Calculated properties

Task: estimate the CAM-B3LYP result for KAuF<sub>6</sub> (space group R-3m).
Answer: calculated smallest direct gap 7.936 eV

Task: estimate the OFR2 result for B<sub>2</sub>PSb (space group R3m) (pressure: 8 GPa).
Answer: calculated smallest direct gap 1.679 eV

Q: What does B1WC give for Ga<sub>3</sub>P<sub>2</sub>As (space group Imm2)?
A: The calculated smallest direct gap is 2.251 eV.

Q: What does r2SCAN0+SOC give for Zn4SSe3 (space group R3m)?
A: The calculated smallest direct gap is 3.349 eV.